First-principles data

Tl2BiSbS4 (Imma); r2SCAN+rVV10; average QTAIM charge of Tl: 0.60 e; average QTAIM charge of Bi: 1.32 e; average QTAIM charge of Sb: 1.24 e; average QTAIM charge of S: -0.94 e
Ba4Bi3O10 (I4/mmm); DFT (r2SCAN); average QTAIM charge of Ba: 1.59 e; average QTAIM charge of Bi: 2.21 e; average QTAIM charge of O: -1.30 e